Computed values

Ge1 Hf2 O8 Zr1 (space group P-42m) was studied in r²SCAN, where its crystal density equals 8.439 g/cm3, its avg. NN distance r_NN equals 1.952 angstrom, its lattice parameter a equals 5.029 angstrom, its c equals 5.048 angstrom and its ⟨d⟩ from the Ge site to its 4 NNs equals 1.786 angstrom.

Na2ZrSO6 (space group R-3) was studied in GGA-PBEsol, where its crystal density equals 4.327 g/cm3, its avg. NN distance r_NN equals 1.862 angstrom, its lattice parameter a equals 5.242 angstrom, its c equals 12.83 angstrom and its ⟨d⟩ from the S site to its 6 NNs equals 1.666 angstrom.

Cr2 Mo5 (space group C2/m) was studied in r²SCAN, where its crystal density equals 9.553 g/cm3, its avg. NN distance r_NN equals 2.638 angstrom, its lattice parameter a equals 9.709 angstrom, its lattice parameter b equals 3.072 angstrom, its c equals 6.876 angstrom and its lattice parameter β (conventional cell) equals 98.26 °.

Within GGA-PBEsol, In4 Mn1 Ni5 (space group P4/mmm) is found to have a crystal density of 9.401 g/cm3, an avg. NN distance r_NN of 2.630 angstrom, a lattice parameter a of 3.056 angstrom, a c of 15.28 angstrom and a ⟨d⟩ from the In site to its 8 NNs of 2.682 angstrom.

Within r²SCAN, Cu1 Sc1 Se1 Te1 (space group R3m) is found to have a crystal density of 4.833 g/cm3, an avg. NN distance r_NN of 2.578 angstrom, a lattice parameter a of 4.343 angstrom, a c of 19.88 angstrom and a ⟨d⟩ from the Sc site to its 4 NNs of 2.653 angstrom.

Cu3 Sn4 (space group P-3m1) was studied in r²SCAN, where its crystal density equals 7.775 g/cm3, its avg. NN distance r_NN equals 2.618 angstrom, its lattice parameter a equals 4.037 angstrom, its c equals 10.07 angstrom and its ⟨d⟩ from the Cu site to its 6 NNs equals 2.642 angstrom.

Within r²SCAN, Cu1 N2 O8 Sr2 (space group C2/m) is found to have a crystal density of 3.896 g/cm3, an avg. NN distance r_NN of 1.602 angstrom, a lattice parameter a of 11.39 angstrom, a lattice parameter b of 4.832 angstrom, a c of 6.285 angstrom and a lattice parameter β (conventional cell) of 103.4 °.

Within r²SCAN, Cr3 Cu2 Nb1 S8 (space group R-3m) is found to have a crystal density of 4.270 g/cm3, an avg. NN distance r_NN of 2.303 angstrom, a lattice parameter a of 7.093 angstrom, a c of 16.93 angstrom and a ⟨d⟩ from the Nb site to its 6 NNs of 2.459 angstrom.